Computed values

## ScZr2N3 in P63/mmc
r2SCAN+rVV10 results
calculated density: 6.26 g/cm3
energy above the convex hull of competing phases: 125 meV atom⁻¹
atomization energy per atom: 7.10 eV/atom
N(E_F): 0.22 per eV per atom

## Re2Al3Si in P4mm
r2SCAN meta-GGA results
calculated density: 9.59 g/cm3
energy above the convex hull of competing phases: 50 meV atom⁻¹
atomization energy per atom: 5.48 eV/atom
N(E_F): 0.59 per eV per atom